Calculations on the reaction MoCp2Cl2* → MoCpCl2* + (Cp)* on Mo(110) precovered with 14.3 Zn per nm² (cell cross-section 1.75 nm^2) with harmonic transition-state theory on RPBE//rev-vdW-DF2 (remark: the path may rise further; only an estimate, as no saddle converged; may be too fast, as any rise to the separated fragments isn't counted) yield a log10 k_fwd (s⁻¹) at 200 °C of -4.7, a log10 k_fwd (s⁻¹) at 300 °C of -1.5, a log10 k_fwd (s⁻¹) at 400 °C of 0.7 and a common logarithm of the reaction probability per molecule striking the surface from the gas at 300 °C of -18.9.

With r²SCAN+rVV10//rev-vdW-DF2, we obtain for the reaction Mo(C6H6)* → Mo(cyclo[CCHCHCHCHCH])* + H* on Mo/Si-terminated tetragonal MoSi2(110) (remark: the same calculation in rev-vdW-DF2 missed its lab check) an activation energy (Ea) relative to the adsorbed reactant state of 1.11 eV.

Calculations on a surface Ga atom (bonded to 3 As, and to F of the adsorbate; 0.5 Å below the adsorbate-free surface's top heavy atom) beside reacted SF6 (split into F3S (with no bond to the surface), F (on In), F (on As) and F (on Ga)) on pristine In₀.₅Ga₀.₅As (110) facet (surface concentration Γ = 0.69 nm⁻²) with HSE06 ΔSCF on r²SCAN+rVV10 geometries (remark: its lab check passed, but had no case like this; the alloy is an ordered stand-in; other products may be lower) yield a binding energy offset of the gallium 2p3/2 photoemission peak from the substrate's own peak of 0.13 eV.

Calculations on the reaction O-SiHMe(OEt)* + H2O → O-SiHMe(OH)* + EtOH (co-reactant's ligand exchange; following O-H* + SiHMe(OEt)2 → O-SiHMe(OEt)* + EtOH; the grafted Si is bonded to one O of the surface) on (101)-oriented alpha-cristobalite SiO₂ with a silanol number of 4.9 OH/nm2 (all single silanols) (slab area 1.63 nm² per cell) with r²SCAN+rVV10 yield a lower bound on the magnitude of the unstable-mode frequency at the transition state of 379 cm^-1.